Simulation summary

Calculations on As on Si's site next to Be on Si's site in 4H-SiC (P63mc) with HSE yield a binding energy (positive if they attract) (As_Si(+1) + Be_Si(-1) → As_Si–Be_Si(0)) of 0.56 eV and a binding energy (positive if they attract) (As_Si(+1) + Be_Si(-2) → As_Si–Be_Si(-1)) of 0.98 eV.
With PBE0, we obtain for Si on Hf's site next to a vacancy of Hf in monoclinic HfO2 (P21/c) (remark: Si_Hf–v_Hf can rearrange into a lower defect) a binding energy (positive if they attract) (Si_Hf(0) + v_Hf(-3) → Si_Hf–v_Hf(-3)) of 2.25 eV.
Calculations on Mg on Zn's site next to Zn on Ga's site in InGaZnO4 (P2/m) (an ordered alloy) with r²SCAN yield a binding energy (positive if they attract) (Mg_Zn(0) + Zn_Ga(0) → Mg_Zn–Zn_Ga(0)) of 0.02 eV and a binding energy (positive if they attract) (Mg_Zn(0) + Zn_Ga(-1) → Mg_Zn–Zn_Ga(-1)) of 0.04 eV.
Calculations on C on Ga's site next to S on N's site in wurtzite GaN (P63mc) with HSE (remark: the host may rearrange around C_Ga–S_N(0)) yield a binding energy (positive if they attract) (Fermi level at the conduction band's bottom) of 1.34 eV and a binding energy (positive if they attract) (between neutral defects) of 1.34 eV.